DFT results

GGA-PBEsol predicts that rhombohedral ordered Mg0.5Cd0.5SnO3 (R3) has a lowest zone-center optical phonon frequency (negative if imaginary) of 118.0 cm^-1, an orientationally averaged electronic relative permittivity ε_r,∞ of 4.372 and a directionally averaged long-wavelength refractive index of 2.091.